First-principles data

compound  functional  remark  Em of the Co–vacancy complex on Ru sites [eV]
volume diffusion of cobalt in ruthenium  r2SCAN  this method missed its lab check  2.04